DFT results

| crystal | case | method | Zn-N bond distance to the departing ligand in the reactant complex [angstrom] | total bond order to the leaving ligand (Wiberg-Mayer analysis) | total Bader charge of the departing ligand in the reactant complex [e] | electronic dissociation energy to unrelaxed fragments [kJ/mol] |
|---|---|---|---|---|---|---|
| the gas-phase reaction Zn(triaz)2 → Zn(triaz) + triaz | triaz: 1,3-diisopropyltriazenido | PBE0-D3(BJ) | 2.030 | 0.53 | -0.59 | 389 |